Simulation summary

amorphous SiO2 surface with a coverage of 4.1 OH/nm², etch step (*O)SiCl3 + HCl(g) + H2O(g) → *OH + H2O(g) + SiCl4(g) (HCl breaking the last Si-O back bond, with H2O as the proton's relay; once the site has reacted with 2 HCl), fourfold-coordinated Si, initially 1.61 Å from O and 2.01/2.03/2.04 Å from its Cl neighbors, 1.61 Å bond dissociates, 1.45 nm² simulation cell
functional: rev-vdW-DF2//r2SCAN+rVV10
remark: r2SCAN+rVV10 missed its lab check on barriers; a proton is already shared or passed in the adsorbed state; one patch of a glass that a learned potential made; one site of one small amorphous model; the surface is metastable, as it has a lower form
forward barrier from the adsorbed state: 1.23 eV
overall activation barrier including desorption (largest uphill energy difference from any state to a later one): 1.29 eV

gas-phase reaction MoOF → MoO + F
functional: a collision-limit estimate on r2SCAN-D4//PBE0-D3(BJ) with Lindemann falloff
remark: not checked against measurements
log10 of an upper bound on the rate constant in s⁻¹ at 300 °C, in 100 Pa of N2: -43.1

surface reaction MoO2Cl2_ads → MoO2Cl_ads + Cl_ads on Mo(110) with 8.0 × 10¹⁴ cm⁻² of preadsorbed Cl, 1.12 nm² of surface per periodic cell
functional: rev-vdW-DF2
remark: the layer rearranges into a higher form than its reference, and a lower one may exist
r(Mo···Cl) of the scissile bond in the transition structure: 3.08 Å
ν‡ (magnitude of the imaginary frequency, fixed slab): 68 cm-1
net atomic Bader charges summed over the adsorbate in the transition state: -2.08 e
zero-point energy correction to the forward activation energy: -0.02 eV

the gas-phase reaction Al(iPr-amd)I2 → AlI2 + iPr-amd, iPr-amd: N,N'-diisopropylacetamidinate
functional: a collision-limit estimate on ωB97M(2)//PBE0-D3(BJ) with Lindemann falloff
remark: not checked against measurements
log10 of an upper bound on the rate constant in s⁻¹ at 300 °C, in 100 Pa of N2: -26.5

formation of the SnCl2Br⁺/Cl⁻ ion pair in electron collisions with free SnCl3Br molecules
functional: PBE0-D3(BJ)//ωB97X-D3(BJ)
remark: not checked against measurements
0 K thermochemical limit for the reaction: 8.47 eV

gas-phase electron-impact dissociative ionization SiF3I + e⁻ → I⁺ + SiF3 + 2e⁻
functional: ωB97M-V//ωB97X-D3(BJ)
remark: not checked against measurements
0 K thermochemical limit for the reaction: 13.71 eV

mono-H-terminated Si(111), one H per top-layer Si, etch step (*Si)Si(OH)3 + OH(g) → *Si• + Si(OH)4(g) (OH• breaking the last Si-Si back bond; once the site has reacted with 2 H2O), simulation cell with a 1.15 nm² cross-section parallel to the surface
functional: HSE06-D3(BJ)//r2SCAN+rVV10
remark: this method missed its lab check on barriers; its electronic state is in doubt; no saddle was found; semilocal DFT tends to lower or remove radicals' barriers
maximum energy climb along the path through desorption, from any state to a later one: 0.51 eV

one Rh atom on free-standing monolayer 1T-HfS2 with one S vacancy in the upper face
functional: r2SCAN+rVV10
remark: not checked against measurements
top-to-bottom penetration barrier (E_b) from the as-landed adsorbed state: 1.42 eV
E_b(bottom→top) through the sheet, referenced to the landing site: 1.41 eV

bare (110) face of tungsten, reaction HfCp2Me2 → Hf(C5H5)2Me* + Me* (HfCp2Me2 = bis(cyclopentadienyl)dimethylhafnium), cell footprint 1.13 nm²
functional: optB88-vdW//r2SCAN+rVV10
remark: r2SCAN+rVV10 missed its lab check on barriers; the adsorbed molecule has a nearly broken bond
activation energy E_a referenced to the adsorbed state: 1.80 eV

amorphous 5:1:3 indium-gallium-zinc oxide, O atom (bonded to 1 In and 2 Ga at 1.84 to 2.16 Å), defect-free quenched configuration #1
functional: r2SCAN meta-GGA
remark: such values missed their lab check; a learned potential made the glass
¹⁷O QCC (C_Q): 5.37 MHz
asymmetry parameter of the nuclear quadrupole interaction: 0.55

TiN(111) ending in a complete oxygen layer at the would-be nitrogen sites, with every third O atom bonded to H, reaction O-H* + RuO4 → O* and (RuO4·H)*, cell footprint 0.93 nm², gas pressure set to 10 Pa
functional: transition-state theory on rev-vdW-DF2//r2SCAN+rVV10
remark: this method missed its lab check on sticking probabilities
log10 of the rate constant of the reverse reaction in s⁻¹ at 250 °C: 4.5
log10 of the reactive sticking coefficient at 250 °C: 0.0

reduced-density amorphous InGaZnO4 (ρ = 5.24 g cm⁻³), O atom (neighbours Ga at 1.89 Å (which has 4 O), In at 2.07 Å (5 O), In at 2.26 Å (4 O); 3.91 Å from the defect) at an O vacancy holding one H (charge 0; as H on metal; the missing O was bonded to 2 In and 2 Zn; nearest metals In at 2.1 Å, Zn at 2.4 Å, In at 2.4 Å, Zn at 2.6 Å and Ga at 4.1 Å)
functional: LAK on r2SCAN geometries
remark: a learned potential made the glass; this form is never the stable one in HSE06
s-orbital spin population in the atom's PAW sphere: 0.007 electrons
l = 1 projected spin population in the atom's PAW augmentation sphere: 0.060 electrons